Calculated properties

bare Ta(110), surface Ta atom (bonded to 10 Ta, and to Cl and Si of the adsorbate; 0.1 Å above the adsorbate-free surface's top heavy atom; Ta-Ta 2.82 to 3.39 Å, Ta-adsorbate Cl 2.64 Å, Ta-adsorbate Si 2.79 Å) beside reacted SiCl4 (split into ClSi (on Ta) and 3 × Cl (on Ta)), coverage 0.81 per nm² by r2SCAN ΔSCF on r2SCAN+rVV10 geometries (remark: its lab check passed, but had no case like this; other products may be lower) -> Ta 4f7/2 core-level binding energy relative to E$_{F}$ (calibrated against one experimental peak) 22.20 eV, tantalum 4f7/2 core-electron binding energy shift (ΔCEBE) from the same level in the substrate 0.63 eV, initial-state term of ΔE$_{B}$(Ta 4f7/2) relative to the substrate line 0.71 eV, final-state component of the Ta 4f7/2 CLS (referenced to the substrate line) -0.08 eV
monoclinic HfO$_{2}$($\bar{1}$11) fluorinated to 18.3 F atoms/nm², Ta atom (bonded to 5 N) of intact adsorbed Ta(NMe2)5, θ = 0.76 nm⁻² by r2SCAN ΔSCF on r2SCAN+rVV10 geometries (remark: its lab check passed, but had no case like this; the surface is metastable, as it has a lower form; its calibration, in a metal, may not carry over; a bond of the surface opens; less sure for a transition metal in a compound) -> Ta 4f7/2 core ionization energy (relative to the vacuum level of the surface with no adsorbate, calibrated using one experimental peak) 32.86 eV
bare cubic TaN(100), distorted, surface Ta atom (bonded to 5 N, and to Cl of the adsorbate; 0.5 Å below the adsorbate-free surface's top heavy atom; one of 4 alike) beside reacted GeCl4 (split into Cl2Ge (on Ta) and 2 × Cl (on Ta)), coverage 0.65 per nm² by r2SCAN ΔSCF on r2SCAN+rVV10 geometries (remark: its lab check passed, but had no case like this; the thin slab distorts; the surface is metastable, as it has a lower form; the slab is probably too thin, so it may be 0.4 eV off; its calibration, in a metal, may not carry over; other products may be lower) -> Ta 4f7/2 core-level binding energy relative to E$_{F}$ (calibrated against one experimental peak) 24.09 eV
non-crystalline Al$_{2}$O$_{3}$ carrying 7.2 OH per nm² of surface, Ta atom (in C16H41N4Ta; bonded to 4 N, and to O of the surface) of reacted Ta(NtBu)(NEt2)3 (turned into C16H41N4Ta (with H2 from the slab, on O)), θ = 0.45 nm⁻² by HSE06 ΔSCF on r2SCAN+rVV10 geometries (remark: its lab check passed, but had no case like this; one small patch, and a learned potential made the glass; the surface is metastable, as it has a lower form; its calibration, in a metal, may not carry over; other products may be lower; less sure for a transition metal in a compound) -> Ta 4f7/2 core ionization energy (relative to the vacuum level of the surface with no adsorbate, calibrated using one experimental peak) 29.51 eV
clean CoSi$_{2}$(111) with the surface stacking sequence Si/Co/Si, Ta atom (bonded to 5 F, and to Co and Si of the surface) of intact adsorbed TaF5, θ = 0.91 nm⁻² by RPBE ΔSCF on r2SCAN+rVV10 geometries (remark: its lab check passed, but had no case like this; partly dissociated, with a bond stretched by over 18%; its calibration, in a metal, may not carry over; less sure for a transition metal in a compound) -> Ta 4f7/2 core-level binding energy relative to E$_{F}$ (calibrated against one experimental peak) 25.32 eV
p(2×2)-O/Ir(111) (0.25 ML, fcc hollow), Ta atom (bonded to 5 F, and to O of the surface) of intact adsorbed TaF5, θ = 0.98 nm⁻² by PBEsol ΔSCF on r2SCAN+rVV10 geometries (remark: its lab check passed, but had no case like this; its calibration, in a metal, may not carry over; a bond of the surface opens; less sure for a transition metal in a compound) -> Ta 4f7/2 core-level binding energy relative to E$_{F}$ (calibrated against one experimental peak) 25.15 eV
non-crystalline Ta$_{2}$O$_{5}$ carrying 4.7 OH per nm² of surface, surface Ta atom (bonded to 5 O, and to Cl of the adsorbate; 1.9 Å below the adsorbate-free surface's top heavy atom) beside intact adsorbed HfCl4, θ = 0.79 nm⁻² by PBEsol ΔSCF on r2SCAN+rVV10 geometries (remark: its lab check passed, but had no case like this; one small patch, and a learned potential made the glass; the surface is metastable, as it has a lower form; its calibration, in a metal, may not carry over; less sure for a transition metal in a compound) -> Ta 4f7/2 core ionization energy (relative to the vacuum level of the surface with no adsorbate, calibrated using one experimental peak) 30.43 eV